Fe8O9 (P-1)
functional: Boltzmann equation in r²SCAN+U
average phonon linewidth-to-frequency ratio at 300 K from the Boltzmann transport equation with r2SCAN+U: 3.72 %

Cs12Cu5V6O24 (P-1), temperature: 300
functional: Boltzmann equation in r²SCAN+U
average phonon linewidth-to-frequency ratio at 300 K from the Boltzmann transport equation with r2SCAN+U: 8.91 %

MnSnSiO6 (P312), temperature: 300
functional: Boltzmann equation in r²SCAN+U
average phonon linewidth-to-frequency ratio at 300 K from the Boltzmann transport equation with r2SCAN+U: 0.57 %
relative contribution of phonon coherences to the lattice thermal conductivity at 300 K (BTE, r2SCAN+U): 0.56 %

Cs2Rb4Mn2O5 (P4_2/mnm), temperature: 300
functional: Boltzmann equation in r²SCAN+U
average phonon linewidth-to-frequency ratio at 300 K from the Boltzmann transport equation with r2SCAN+U: 25.96 %

Cs3MoO4 (P2_1/m), temperature: 300
functional: Boltzmann equation in r²SCAN+U
average phonon linewidth-to-frequency ratio at 300 K from the Boltzmann transport equation with r2SCAN+U: 22.16 %

Li3Ag4Fe2Cr3O16 (Cm), temperature: 300
functional: Boltzmann equation in r²SCAN+U
average phonon linewidth-to-frequency ratio at 300 K from the Boltzmann transport equation with r2SCAN+U: 16.36 %

FeF4 (Fdd2), temperature: 300
functional: Boltzmann equation in r²SCAN+U
average phonon linewidth-to-frequency ratio at 300 K from the Boltzmann transport equation with r2SCAN+U: 3.34 %
relative contribution of phonon coherences to the lattice thermal conductivity at 300 K (BTE, r2SCAN+U): 11.00 %

LuTaV2O6 (R3), temperature: 300
functional: Boltzmann equation in r²SCAN+U
average phonon linewidth-to-frequency ratio at 300 K from the Boltzmann transport equation with r2SCAN+U: 1.40 %
relative contribution of phonon coherences to the lattice thermal conductivity at 300 K (BTE, r2SCAN+U): 2.00 %

FeSnO3F (Amm2), temperature: 300, grain: 20
functional: Boltzmann equation in r²SCAN+U
average phonon linewidth-to-frequency ratio at 300 K from the Boltzmann transport equation with r2SCAN+U: 1.57 %
relative contribution of phonon coherences to the lattice thermal conductivity at 300 K (BTE, r2SCAN+U): 1.88 %

Mg2FeAl3O8 (Imm2), temperature: 300
functional: Boltzmann equation in r²SCAN+U
average phonon linewidth-to-frequency ratio at 300 K from the Boltzmann transport equation with r2SCAN+U: 0.70 %
relative contribution of phonon coherences to the lattice thermal conductivity at 300 K (BTE, r2SCAN+U): 1.96 %

Pb8Ti8O23 (Pm)
functional: Boltzmann equation in r²SCAN+U
average phonon linewidth-to-frequency ratio at 300 K from the Boltzmann transport equation with r2SCAN+U: 4.11 %

MgNiO2 (I4_1/amd), temperature: 300
functional: Boltzmann equation in r²SCAN+U
average phonon linewidth-to-frequency ratio at 300 K from the Boltzmann transport equation with r2SCAN+U: 1.02 %
relative contribution of phonon coherences to the lattice thermal conductivity at 300 K (BTE, r2SCAN+U): 1.27 %